DFT results

According to DFT (r2SCAN), Ca16Mg3Sn13 (space group Amm2) has a mean Bader atomic volume of calcium of 16.0 Å^3, a mean Bader atomic volume of magnesium of 8.9 Å^3 and a mean Bader atomic volume of tin of 48.6 Å^3. According to r2SCAN+rVV10, AuSb3Se3 (space group P2_1/m) has a mean Bader atomic volume of gold of 24.1 Å^3, a mean Bader atomic volume of antimony of 22.2 Å^3 and a mean Bader atomic volume of selenium of 30.7 Å^3.